DFT results

According to r2SCAN, Ba2Tl3Sn (No. 8) has a volume of 34.6 Å³/atom.
According to HSE06, Cd2SeS (No. 122) has a volume of 27.1 Å³/atom.
At the phonons alone in r2SCAN, at 300 K level, L12 TiPd3 shows a mean free path of electrons at 300 K in r2SCAN, with any correction for spin-orbit coupling of 38.5 nm and a phonon-limited resistivity at 300 K in r2SCAN, with any correction for spin-orbit coupling of 12.84 μΩ cm.
According to HSE06, Ti2(PO4)3 (No. 167) has a theoretical band gap of 0.00 eV.
According to DD-RSH-CAM with spin-orbit coupling, rock-salt strontium oxide (No. 225) has a theoretical band gap of 6.36 eV. Measurements on it find a band gap of 5.7 eV.
According to HSE06, Mg2CdSe3 (Cc) has a theoretical band gap of 2.84 eV.
According to r2SCAN, from the optical spectrum, Y4Zn2O (No. 12) has a plasma energy of the free electrons of 2.60 eV.
According to r2SCAN, wurtzite GaN (P63mc) has a lattice thermal conductivity in its best direction at 300 K by the Boltzmann equation in r2SCAN of 231.69 W/(m K) and a rise in the lattice thermal conductivity in r2SCAN at 300 K with one isotope of each element of 36.8 %.
At the phonons at Γ and the response to a field (r2SCAN) level, LiAgGa2S4 (I-4) shows a static permittivity, as AMSET was given it of 8.1 and a polar phonon's effective energy of 42 meV.
At the optB86b-vdW level, 1T-HfSe2 (P-3m1) shows a volume of 24.9 Å³/atom.
According to ensemble Monte Carlo (on r2SCAN's valleys corrected by HSE06), y-yttrium disilicate has a mean velocity of electrons over their first 50 nm at 300 kV/cm of 1.09 10⁷ cm/s and a drift velocity of electrons at 300 kV/cm of 1.12 10⁷ cm/s.
At the r2SCAN, harmonic level, Zr5N6 (No. 12) shows a lowest optical phonon at Γ (negative if imaginary) by r2SCAN of 119 cm⁻¹, a highest phonon at Γ without the LO shift by r2SCAN of 608 cm⁻¹, a lowest phonon among the waves that double the cell (negative if imaginary) by r2SCAN of 90 cm⁻¹, a most imaginary phonon (negative, or 0 if there is none) by r2SCAN of 0 cm⁻¹, a top of the phonon spectrum by r2SCAN of 608 cm⁻¹ and a mean phonon frequency by r2SCAN of 345 cm⁻¹.